Compound; Space group; Theory; Remark; Formation energy [eV/atom]
cubic Mn7Sn; #225; TM; doubtful: it includes the strain energy of another functional's geometry; 0.38